{"compound": "a-InGaZnO4 (low density, 5.53 g/cc)", "system": "In atom (bonded to 5 O; 3.89 Å from the defect) at an O vacancy (charge 0; the missing O was bonded to 1 In, 1 Ga and 1 Zn; nearest metals Ga at 1.5 Å, Zn at 1.7 Å, In at 2.1 Å, Ga at 2.8 Å and Ga at 3.3 Å)", "method": "HSE06 on r2SCAN geometries", "remark": "such values missed their lab check, which had only other elements; a learned potential made the glass", "¹¹⁵In C_Q [MHz]": 227}